Computed values

formula & symmetry & system & functional & remark & energy relative to the FM-initialized state [meV per Mn atom] \\
\hline
Mn2O3 & R-3c & no spin & revPBE+U & doubtful: it includes the strain energy of another functional's geometry & 2183 \\
MnSn2Zr & Pmm2 & non-spin-polarized & DFT (PBE) & doubtful: it includes the strain energy of another functional's geometry & 612.3 \\
MnNa5O4 & Pmn2_1 & non-spin-polarized & PW91 & doubtful: it includes the strain energy of another functional's geometry & 1649 \\
CsMn2P2 & I4/mmm & spins alternating (110) planes & r2SCAN meta-GGA & doubtful: it includes the strain energy of another functional's geometry & 97.83 \\
CsMnP & P4/nmm & ferromagnetic (100) sheets with alternating magnetization & DFT-LDA & doubtful: it includes the strain energy of another functional's geometry & 166.9 \\
cubic potassium manganese trifluoride & - & non-spin-polarized & DFT (PBEsol) & - & 2474 \\
BaMn2O6Sr & P-6m2 & non-spin-polarized & PBEsol+U & doubtful: it includes the strain energy of another functional's geometry & 2145 \\
pyrochlore Mn2O7Y2 & - & non-spin-polarized & PBEsol+U & doubtful: it includes the strain energy of another functional's geometry & 2974 \\
manganese dioxide & Pa-3 & non-spin-polarized & DFT (PBEsol) & - & 464.1 \\
manganese(II) selenide & F-43m & non-spin-polarized & r2SCAN meta-GGA & - & 2281 \\
Mn2As & P4/nmm & spins alternating (110) planes & r2SCAN meta-GGA & doubtful: it includes the strain energy of another functional's geometry & -84.17 \\
NbMn2 & P63/mmc & no spin & DFT (PBEsol) & doubtful: it includes the strain energy of another functional's geometry & -1.13 \\